DFT results

r2SCAN predicts that CuZrGeSb (P4/nmm) has a nearest-neighbour bond length d(Cu–Sb) of 2.64 Å, a smallest germanium–germanium separation d_min of 2.74 Å and a nearest-neighbour bond length d(Zr–Ge) of 2.89 Å.
r²SCAN+rVV10 predicts that the barium magnesium phosphide BaMg2P2 (P-3m1) has a compression modulus of 56 GPa.
r²SCAN+rVV10 gives IrTe2Cl (R3m) a CBM effective mass of 1.10 m₀.
r2SCAN gives Ti4SbN2S (P-6m2) an intraband plasma frequency of 3.83 eV, a Fermi-surface rms average of vF of 3.92 ×10⁵ m/s, a bulk resistivity × electron mean free path of 14.3 ×10⁻¹⁶ Ω m², a minimum plasma frequency of 3.39 eV, a maximum plasma frequency of 4.03 eV and a best-axis ρλ of 12.7 ×10⁻¹⁶ Ω m².